Computed values

entrance-channel complex of gas-phase protonolysis, WOCl4 + HN(CH3)2 → WO(N(CH3)2)Cl3 + HCl, in the singlet electronic state / ωB97X-D3(BJ) / r(W–Cl) of the scissile bond 2.32 angstrom / MBO of the W–Cl bond that breaks in the reaction 1.04 / r(H–N) of the scissile bond 1.02 angstrom / MBO of the H–N bond that breaks in the reaction 0.94 / r_W–N (bond formed during the reaction) 2.47 angstrom / Mayer bond order of the W–N bond formed in the reaction 0.30
entrance-channel complex of gas-phase protonolysis, WOCl4 + CH3CH(CH3)OH → WO(CH3CH(CH3)O)Cl3 + HCl, in the singlet electronic state / ωB97X-D3(BJ) / r(W–Cl) of the scissile bond 2.31 angstrom / MBO of the W–Cl bond that breaks in the reaction 1.04 / r(H–O) of the scissile bond 0.97 angstrom / MBO of the H–O bond that breaks in the reaction 0.94 / r_W–O (bond formed during the reaction) 2.34 angstrom / Mayer bond order of the W–O bond formed in the reaction 0.25
first-order saddle point on the gas-phase ligand-exchange pathway from WO(CH3)Cl3 + Al(CH3)3 to WO(CH3)2Cl2 + Al(CH3)2Cl, reaction step 2 of 2 on the singlet potential energy surface / ωB97X-D3(BJ) / r(W–Cl) of the scissile bond 2.93 angstrom / MBO of the W–Cl bond that breaks in the reaction 0.28 / r(Al–C) of the scissile bond 2.38 angstrom / MBO of the Al–C bond that breaks in the reaction 0.28 / r_W–C (bond formed during the reaction) 2.22 angstrom / Mayer bond order of the W–C bond formed in the reaction 0.89